First-principles data

| Compound | Case | Functional | Remark | Decadic logarithm of the uptake rate ratio r(Mo(110))/r(TiO₂) at 250 °C | Decadic logarithm of the uptake rate ratio r(Mo(110))/r(TiO₂) at 400 °C | Decadic logarithm of the uptake rate ratio r(Mo(110))/r(TiO₂) at 550 °C |
|---|---|---|---|---|---|---|
| bare Mo(110) versus amorphous TiO2 with 4.1 OH per nm² | initial uptake of MoO2Cl2 after the inhibitor 3-hexyne (100 Pa; a full layer wherever it stays), precursor at 10 Pa | transition-state theory on optB88-vdW//r2SCAN+rVV10 (no better than guessing on published processes) | r2SCAN+rVV10 missed its lab check on sticking probabilities; first steps on ideal surfaces, not a film's selectivity; one patch of a glass that a learned potential made; this approach missed its lab check on selectivity; uptake on Mo(110) is rough; uptake on TiO2 is rough | -5.3 | -5.1 | -4.9 |